Simulation summary

Ag1 As1 In2 Te2 in I4̄m2; r²SCAN+rVV10; bulk modulus 49 GPa
Cr1 Fe1 Zr1 in Cmcm; r2SCAN; bulk modulus 95 GPa